Computed values

At the PBE0-D3(BJ) level, the gas-phase reaction Ti(C5Me5)(NMe2)3 → Ti(C5Me5)H(NMe2)2 + MeN=CH2 (remark: not checked against measurements) shows an activation enthalpy at 298 K (one step) of 206.2 kJ/mol and an activation entropy at 298 K and 1 bar (one step) of -18 J/(mol K). At the r2SCAN-D4//PBE0-D3(BJ) level, the gas-phase reaction GaMe2(NHiPr) → GaHMe2 + HN=CMe2 (remark: not checked against measurements; the saddle lies below the separated products) shows an activation enthalpy at 298 K (one step) of 120.9 kJ/mol. According to r2SCAN-D4//ωB97X-D3(BJ), the O-atom transfer MoO3(g) + CO(g) → MoO2(g) + CO2(g) (remark: the same calculation in ωB97M-V missed its lab check on activation energies) has an activation enthalpy at 298 K (from separated reactants, triplet path) of 138.7 kJ/mol. At the r2SCAN-D4//ωB97X-D3(BJ) level, the gas-phase reaction Si(CH3)2(N(CH3)2)2 + cyclo[OSiH2OSiH2] → Si(CH3)2(N(CH3)2)(OSiH2OSiH2N(CH3)2) (second reactant: a molecular model of a siloxane ring of two Si; surface modeled: silica) (remark: not checked against measurements) shows an activation enthalpy at 298 K (from separated reactants, singlet path) of 7.7 kJ/mol. At the PBE0-D3(BJ) level, the gas-phase reaction InH2(hmds) → InH + SiMe3(NHSiMe3) (hmds: bis(trimethylsilyl)amido) (remark: not checked against measurements) shows an activation enthalpy at 298 K (one step) of 178.0 kJ/mol and an activation entropy at 298 K and 1 bar (one step) of 3 J/(mol K). According to PBE0-D3(BJ)//ωB97X-D3(BJ), the gas-phase reaction SiCl3(CH2CH2CH3) + Si(OCH3)(OSiH3)3 → Si(OSiH3)3(OSiCl2(CH2CH2CH3)) + CH3Cl (second reactant: a molecular model of a methoxy group; surface modeled: silica) (remark: not checked against measurements) has an activation enthalpy at 298 K (from separated reactants, singlet path) of 227.5 kJ/mol. According to PBE0-D3(BJ), the gas-phase reaction Si(OMe)4 + H2S → Si(OMe)3(SH) + MeOH (remark: not checked against measurements; the barrier from the reactants' complex may be much higher) has an activation enthalpy at 298 K (one step, from separated reactants) of 111.6 kJ/mol and an activation entropy at 298 K and 1 bar (one step, from separated reactants) of -165 J/(mol K). According to r2SCAN-D4//ωB97X-D3(BJ), the gas-phase abstraction HfI4 + SiH3 → HfI3 + SiH3I (remark: the same calculation in ωB97M-V missed its lab check on activation energies; the saddle lies below the separated products; a lower saddle may exist; strong spin-orbit coupling is left out) has an activation enthalpy at 298 K (from separated reactants, doublet path) of 46.4 kJ/mol. According to CCSD(T)//ωB97X-D3(BJ), the protolytic elimination of HF from MoO2F2 + HCl to form MoO2ClF in the gas phase (remark: the same calculation in ωB97M-V missed its lab check on activation energies; its basis overbinds saddles with such heavy atoms, so the barrier is probably too low) has an activation enthalpy at 298 K (from separated reactants, singlet path) of 31.5 kJ/mol. At the r2SCAN-D4//PBE0-D3(BJ) level, the gas-phase reaction AlMe2(NEt2) → AlMe2(NHEt) + C2H4 (remark: not checked against measurements) shows an activation enthalpy at 298 K (one step) of 276.9 kJ/mol. According to r2SCAN-D4//ωB97X-D3(BJ), the gas-phase reaction Si(CH3)2(N(CH3)2)2 + Si(OH)(OSiH3)3 → Si(OH)(CH3)2(N(CH3)2) + Si(OSiH3)3(N(CH3)2) (second reactant: a molecular model of a lone silanol; surface modeled: silica) (remark: not checked against measurements) has an activation enthalpy at 298 K (from separated reactants, singlet path) of 70.9 kJ/mol. At the ωB97M-V//ωB97X-D3(BJ) level, the protonolysis reaction Zn(C2H5)2 + (CH3)2NNH2 → Zn(CH3N(CH3)NH)(C2H5) + C2H6 in the gas phase (remark: this method missed its lab check on activation energies) shows an activation enthalpy at 298 K (from separated reactants, singlet path) of 90.3 kJ/mol.